Compound  System  Theory  Remark  Longitudinal in-plane stress along the cell's 7.08 Å side in an equally strained bulk crystal (tension taken as positive) [GPa]  in-plane normal stress of the equally strained bulk transverse to the 7.08 Å lattice vector (positive in tension) [GPa]  σ$_{12}$ magnitude for bulk material strained to match the film (axis 1 along the 7.08 Å cell edge, axis 2 in-plane) [GPa]  Surface stress f$_{xx}$ (x along the 7.08 Å cell edge, tensile > 0) [N/m]  Surface stress perpendicular to the 7.08 Å cell edge (tensile positive) [N/m]  Surface shear stress magnitude along the 7.08 Å cell vector [N/m]
a free-standing (111) film of 5 cation layers cut from monoclinic (P21/c) Hf0.5Zr0.5O2  Hf and Zr in alternate planes, at -3% biaxial strain, bare  r²SCAN+rVV10  not checked against measurements  -13.38  -8.33  2.41  7.70  2.71  2.41